Calculated properties

When monoclinic LuScAu₂O₆ (#10) ((100) plane strained biaxially by +3%) is calculated with mBEEF, the E(ε) − E(0) is 22.19 meV per atom and the direction-averaged in-plane stress σip (positive for tension) is 8.927 GPa.

When rhombohedral CoNiGeSi₃ (#160) (+1.6% [0001] uniaxial strain) is calculated with SevenNet-l3i5 (machine-learned potential), the E(ε) − E(0) is 1.069 meV per atom and the uniaxial normal stress (compression negative) is 1.555 GPa.

We ran r2SCAN on rhombohedral MgZrN₂ (#166) ((0001) plane strained biaxially by -2%) and found that its E(ε) − E(0) is 16.05 meV per atom and its direction-averaged in-plane stress σip (positive for tension) is -11.34 GPa.

We ran rVV10 on monoclinic ordered Al₂Se₁.₅S₁.₅ (#8) (+1% [001] uniaxial strain) and found that its E(ε) − E(0) is 0.615 meV per atom and its uniaxial normal stress (compression negative) is 0.900 GPa.